Simulation summary

DFT (PBE) gives the (110) surface of Mn₂NiZn intermetallic in No. 123 (6.1 Å thick layer) a net spin moment of 2.0 μ_B/atom.